Na2Ca3US6 [C2/m, no. 12] by r2SCAN => mean Bader charge (Na) 0.86 e, mean Bader charge (Ca) 1.52 e, mean Bader charge (U) 2.15 e, mean Bader charge (S) -1.40 e
K2HgSnTe2Se2 [Fmm2, no. 42] by r2SCAN+rVV10 => mean Bader charge (K) 0.80 e, mean Bader charge (Hg) 0.29 e, mean Bader charge (Sn) 1.04 e, mean Bader charge (Te) -0.64 e, mean Bader charge (Se) -0.83 e
Tl3Cd2VF9 [P-3m1, no. 164] by r2SCAN+U => mean Bader charge (Tl) 0.88 e, mean Bader charge (Cd) 1.50 e, mean Bader charge (V) 1.62 e, mean Bader charge (F) -0.81 e
RhPd4Pt15 [P4/mmm] by r2SCAN => mean Bader charge (Rh) 0.33 e, mean Bader charge (Pd) 0.19 e, mean Bader charge (Pt) -0.07 e
C16H10HgN4S4 [C2, no. 5] by r2SCAN+rVV10 => mean Bader charge (Hg) 0.66 e, mean Bader charge (C) 0.15 e, mean Bader charge (N) -1.29 e, mean Bader charge (H) 0.07 e, mean Bader charge (S) 0.38 e
Ca2Au4ZnGa3 [P-4m2, no. 115] by r2SCAN => mean Bader charge (Ca) 1.47 e, mean Bader charge (Au) -1.08 e, mean Bader charge (Zn) 0.32 e, mean Bader charge (Ga) 0.35 e
Ag6InSb [P4/mmm, no. 123] by r2SCAN => mean Bader charge (Ag) -0.06 e, mean Bader charge (In) 0.45 e, mean Bader charge (Sb) -0.07 e
C15H12AuNO2 [P-1] by r2SCAN+rVV10 => mean Bader charge (N) -1.56 e, mean Bader charge (H) 0.07 e, mean Bader charge (Au) 0.22 e, mean Bader charge (C) 0.19 e, mean Bader charge (O) -1.20 e
Rb2InTiI6 [P-1, no. 2] by r2SCAN+U+rVV10 => mean Bader charge (Rb) 0.86 e, mean Bader charge (In) 0.67 e, mean Bader charge (Ti) 1.64 e, mean Bader charge (I) -0.67 e
MgPtSi [Pnma, no. 62] by r2SCAN => mean Bader charge (Mg) 1.64 e, mean Bader charge (Pt) -2.30 e, mean Bader charge (Si) 0.66 e
Cs2Ag2HfTe4 [C222] by r2SCAN+rVV10 => mean Bader charge (Cs) 0.78 e, mean Bader charge (Ag) 0.04 e, mean Bader charge (Hf) 1.72 e, mean Bader charge (Te) -0.84 e
Ca2FeO3Br [P4/nmm, no. 129] by r2SCAN+U+rVV10 => mean Bader charge (Ca) 1.58 e, mean Bader charge (Fe) 1.81 e, mean Bader charge (O) -1.40 e, mean Bader charge (Br) -0.78 e
Pd2In2Sn [Pmmn] by r2SCAN => mean Bader charge (Pd) -0.72 e, mean Bader charge (In) 0.52 e, mean Bader charge (Sn) 0.41 e
BaNi3Si2 [C2/m, no. 12] by r2SCAN => mean Bader charge (Ba) 1.20 e, mean Bader charge (Ni) -0.41 e, mean Bader charge (Si) 0.01 e
BaYIn [P4/nmm, no. 129] by r2SCAN => mean Bader charge (Ba) 1.11 e, mean Bader charge (Y) 1.39 e, mean Bader charge (In) -2.50 e
Ba2TiO4 [P21/c] by r2SCAN => mean Bader charge (Ba) 1.58 e, mean Bader charge (Ti) 2.14 e, mean Bader charge (O) -1.33 e
alpha-KMo2O2(PO4)(P2O7) by r2SCAN+U => mean Bader charge (K) 0.92 e, mean Bader charge (Mo) 2.68 e, mean Bader charge (P) 3.89 e, mean Bader charge (O) -1.38 e
C19H14N2O4 [P-1, no. 2] by r2SCAN+rVV10 => mean Bader charge (C) 0.27 e, mean Bader charge (H) 0.16 e, mean Bader charge (O) -1.17 e, mean Bader charge (N) -1.31 e
Y3Ag5Al6 [Immm] by r2SCAN => mean Bader charge (Y) 1.66 e, mean Bader charge (Ag) -1.70 e, mean Bader charge (Al) 0.58 e
Mn2Pd3Pt [Cmmm, no. 65] by r2SCAN => mean Bader charge (Mn) 0.91 e, mean Bader charge (Pd) -0.39 e, mean Bader charge (Pt) -0.64 e
Ba2Rh6SnAs [R-3, no. 148] by r2SCAN => mean Bader charge (Ba) 1.27 e, mean Bader charge (Rh) -0.43 e, mean Bader charge (Sn) 0.32 e, mean Bader charge (As) -0.26 e
Y2RhIn3 [Pmm2, no. 25] by r2SCAN => mean Bader charge (Y) 1.63 e, mean Bader charge (Rh) -1.44 e, mean Bader charge (In) -0.61 e
K3YSi2O7 [P6_3/mmc, no. 194] by r2SCAN => mean Bader charge (K) 0.85 e, mean Bader charge (Y) 2.30 e, mean Bader charge (Si) 3.31 e, mean Bader charge (O) -1.64 e
La4Ni2Hg3 [P2/m, no. 10] by r2SCAN => mean Bader charge (La) 1.31 e, mean Bader charge (Ni) -0.95 e, mean Bader charge (Hg) -1.11 e